Q: What does r2SCAN+U give for V₂TaLa₃O₉ (space group P2₁/c, No. 14)?
A: The formation energy is -3.33 eV per atom.

Task: estimate the r2SCAN+rVV10 result for BiPtIrBa₆ (space group P312, No. 149).
Answer: formation energy -0.52 eV per atom